[r²SCAN] rhombohedral Cr₂ZrVO₆ (R3, rhombohedral): ΔH_f = -2.73 eV atom⁻¹
[r2SCAN with the coupling to phonons] tetragonal Pd₄Cu₃H₃ (I4mm, tetragonal), spin-orbit: if heavy: Sommerfeld coefficient γ (r2SCAN, SOC-corrected where applicable) = 6.45 mJ/(mol K²)
[r²SCAN] B2 MnNi, (111)-oriented surface: γ_surf = 2.27 J/m2
[r²SCAN] HfZrO4 (Cmmm): density = 7.26 g/cc, energy relative to the most stable decomposition products = 52 meV per atom, atomization energy per atom = 7.62 eV atom⁻¹
[r2SCAN+rVV10] monoclinic CsRb₄SnP₃ (P2₁/c, monoclinic): ΔH_f = -0.48 eV atom⁻¹
[r2SCAN+rVV10] tetragonal CsAuCl₃ perovskite (I4/mmm, tetragonal): bulk modulus B_0 = 20 GPa
[r2SCAN, of the electrons alone, at long wavelengths] monoclinic Sc₄TiO₈ (Cm, monoclinic): birefringence = 0.013, refractive index = 2.046
[r²SCAN] trigonal CsTi₂SbO₆ (P3̄, trigonal), (0001)-oriented surface: ionization potential (IP) = 2.70 eV
[r²SCAN] rhombohedral NaMo₃Tc₃Te₃Se₅ (R3, rhombohedral), carriers: holes, per-atom: 0.1: ω_log (r2SCAN, 0.1 holes/atom) = 7.8 meV
[r²SCAN] rhombohedral molybdenum(VI) oxide (R3̄, rhombohedral), (101̄1)-oriented surface: ionization potential (IP) = 7.91 eV; vs lab value: MoO3 (Pnma): ionisation energy 9.5 eV
[r²SCAN] trigonal Zr₅Cl₄ (P3̄m1, trigonal): G-modulus = 16 GPa, elastic modulus = 42 GPa
[GGA-PBEsol] cubic Mo₃Ir (Pm3̄n, cubic), (221)-oriented surface: workfunction = 4.43 eV